First-principles data

According to DFT-r2SCAN, a (11-20) film of NiSnBi (about 8 Å thick (on the ordered crystal's own axes)) has a work function of 4.41 eV.
At the vdW-DF-C09 level, a (110)-oriented tetragonal GaReSi surface (P4/nmm) (9.0 Å film) (remark: doubtful) shows a work function of 4.39 eV.
At the DFT-HSE06 level, the (010) surface of NbRhNi (Amm2) (7.2 Å film) shows a work function of 4.20 eV.
According to DFT-r2SCAN, a (001)-oriented orthorhombic MoTa surface (Pmmm) (11.4 Å film) has a work function of 4.80 eV.
According to DFT-PBEsol, a (110)-oriented tetragonal PtRh surface (I4₁/amd) (9.5 Å film) has a work function of 5.06 eV.
According to DFT-PBEsol, a (101̄0)-oriented hexagonal FeGaIr surface (P6̄2m) (4.1 Å film) has a work function of 4.86 eV.
At the BLYP level, a (100)-oriented monoclinic Mg₃Rh₂Zn₄ surface (C2/m) (12.5 Å film) shows a work function of 3.01 eV.
According to r2SCAN+SOC, a (010)-oriented monoclinic AsP₅Y₆ surface (C2/m) (11.9 Å film) has a work function of 3.76 eV.
According to HSEsol, a (100)-oriented tetragonal Ag₂Al₂Ba surface (P4/nmm) (9.2 Å film) has a work function of 3.36 eV.
According to r2SCAN+SOC, a (112̄0)-oriented rhombohedral BaCu₂In surface (R3̄m) (4.5 Å film) has a work function of 3.03 eV.
According to rMGGAC, the (001) surface of rock-salt InAs (Fm-3m) (11.3 Å film) (remark: doubtful: the run may have ended in a false, metastable or unconverged electronic or spin state) has a work function of 4.75 eV. Measurements on InAs (F-43m) find a work function of 4.55 eV (300 K, photoelectric emission).
At the DFT-r2SCAN level, a slab cut parallel to the (001) plane of Ca₈Mg₂Rh (about 13 Å thick (on the ordered crystal's own axes), with Li for the outermost Ca) shows a work function of 3.06 eV.
At the DFT-PBEsol level, a (101̄0)-oriented trigonal Y₂Zn₃Zr surface (P3̄m1) (12.6 Å film) shows a work function of 3.16 eV.
At the vdW-DF3-opt2 level, a (112̄0)-oriented hexagonal AgHfZn surface (P6̄m2) (11.3 Å film) shows a work function of 4.78 eV.
According to DFT-HSE06, a (010)-oriented monoclinic NbP₂ surface (C2/m) (6.5 Å film) (remark: doubtful) has a work function of 4.69 eV.
At the DFT-HSE06 level, the (10-10) surface of Zr2CoGa3 (P63/mmc) (4.5 Å film) shows a work function of 3.75 eV.
According to DFT-PBEsol, a slab cut parallel to the (100) plane of AlCaCu (about 14 Å thick (on the ordered crystal's own axes), with Ag for the outermost Cu) has a work function of 3.96 eV.
At the DFT (LDA) level, a (100)-oriented tetragonal MgSnZr₂ surface (I4/mmm) (8.6 Å film) shows a work function of 3.98 eV.
At the r2SCAN+SOC level, the (010) surface of AgCu5 (Cmmm) (10.9 Å film) shows a work function of 4.57 eV.
According to DFT-HSE06, a (100)-oriented tetragonal Au₂GaSrZn surface (I4̄m2) (10.7 Å film) has a work function of 3.53 eV.
At the DFT-r2SCAN level, a (010)-oriented orthorhombic GeLa₃Pd₃ surface (Imm2) (4.3 Å film) shows a work function of 3.04 eV.
According to optPBE-vdW, a slab cut parallel to the (001) plane of Cu₄NiPt₄ (about 7 Å thick (on the ordered crystal's own axes), with Au for the outermost Cu) has a work function of 5.57 eV.
At the MS1 level, a (100)-oriented tetragonal CNO₂Sc₄ surface (I4/mmm) (6.7 Å film) shows a work function of 2.05 eV.
At the r2SCAN+D3(BJ) level, the (10-10) surface of Au3CuIn2Sn6 (P-3m1) (7.6 Å film) shows a work function of 4.22 eV.